Simulation summary

At the DFT-HSE06 level, KCdCl2Br (space group P4/mmm) shows a calculated band gap of 2.67 eV.
At the DFT-PBEsol level, ceria (CeO2) (space group Fm-3m) (uniaxial strain ε = +1.5% along [001]) shows a calculated band gap of 1.92 eV. In experiments on unstrained CeO2 (Fm-3m), the band gap is 3.2 eV (bulk).